Calculated properties

| Compound | Space group | System | Method | Remark | Substitution energy [eV] |
|---|---|---|---|---|---|
| monoclinic B4Ti3 | C2/m | Ti-site Na (7-fold site), 1-in-15 replacement | r²SCAN | - | 5.0 |
| tetragonal Ag2NbPd9 | P4/mmm | Ag-site Li, 1-in-4 replacement | r²SCAN+D3(BJ)-ATM | - | -0.8 |
| orthorhombic CoNiSi3Zr3 | Amm2 | Ni-site Fe, 1-in-6 replacement | PBEsol | - | 0.4 |
| tetragonal Al2NiO4 | I41/amd | Ni-site W, 1-in-4 replacement | PBEsol | doubtful | 1.3 |
| MnFe5PtPd | Amm2 | Au substituting for Pd, 1 in 4 | r²SCAN+rVV10 | doubtful: it includes the strain energy of another functional's geometry | 0.5 |
| CrMnAs | P4/nmm | V substituting for Mn, 1 in 8 | HSE06 | - | -0.4 |
| cubic Cr4MoNb | F-43m | Mo-site Re, 1-in-4 replacement | GAM | - | 0.0 |
| hexagonal Al5W | P6322 | Al-site Bi (site 3 of 3), 1-in-30 replacement | r²SCAN+SOC | doubtful: it includes the strain energy of another functional's geometry | 3.4 |